Calculated properties

BaCa2Sb2 in #164
functional: r2SCAN+rVV10 shifted to the HSE06 gap
n_⊥c (λ = 589 nm): 3.35
refractive index n_c at 589 nm: 3.19

LaCeMo2O8 in I-4
functional: r2SCAN+U shifted to the HSE06 gap
n_⊥c (λ = 589 nm): 2.29
refractive index n_c at 589 nm: 2.33

NdV2O6(IO3) in #57
functional: r2SCAN shifted to the HSE06 gap
RI at 589 nm (along a): 2.16
refractive index along the b axis at 589 nm: 2.19
refractive index n_c at 589 nm: 2.11

Sc4OsCl4 in #15
functional: r2SCAN shifted to the HSE06 gap
refractive index along the b axis at 589 nm: 3.49
589 nm refractive index along an indicatrix axis inclined at 11° to a: 3.67
n at 589 nm along the indicatrix axis 11° from the crystallographic c axis: 4.38

Rb2SrMnI6 in #148
functional: r2SCAN+U+rVV10 shifted to the HSE06 gap
n_⊥c (λ = 589 nm): 1.95
refractive index n_c at 589 nm: 1.94

Tl2Y2TiS6 in #12
functional: r2SCAN+rVV10 shifted to the HSE06 gap
refractive index n at 589 nm for polarisation normal to (100): 3.00
refractive index along the b axis at 589 nm: 3.25
refractive index n_c at 589 nm: 3.46

La(SeO3)F in P-1
functional: r2SCAN shifted to the HSE06 gap
589 nm refractive index along an indicatrix axis inclined at 20° to a: 1.60
n at 589 nm along the indicatrix axis 9° from the crystallographic c axis: 1.73
n(589 nm) at 11° from the b axis: 1.78

Rb2MnZr2Se6 in #12
functional: r2SCAN+rVV10 shifted to the HSE06 gap
refractive index along c* at a wavelength of 589 nm: 2.54
589 nm refractive index along an indicatrix axis inclined at 23° to a: 3.44
n(589 nm) at 23° from the b axis: 3.70

NaInSiF6 in #149
functional: r2SCAN shifted to the HSE06 gap
n_⊥c (λ = 589 nm): 1.54
refractive index n_c at 589 nm: 1.52

Ba4Re2O9(BO3) in #8
functional: r2SCAN shifted to the HSE06 gap
RI at 589 nm (along a): 2.09
n at 589 nm along the indicatrix axis 40° from the crystallographic c axis: 2.24
n(589 nm) at 32° from the b axis: 2.24

K4CuNp3O12 in #139
functional: r2SCAN shifted to the HSE06 gap
n_⊥c (λ = 589 nm): 2.23
refractive index n_c at 589 nm: 2.08

FePtGaO6 in #163
functional: r2SCAN+U shifted to the HSE06 gap
n_⊥c (λ = 589 nm): 0.90
refractive index n_c at 589 nm: 0.96